PdNi3Sn4 (space group Pm, No. 6) / PBEsol / minimum distance from Sn to its nearest neighbors: 2.498 Å / largest Sn–ligand distance in the first coordination shell: 2.805 Å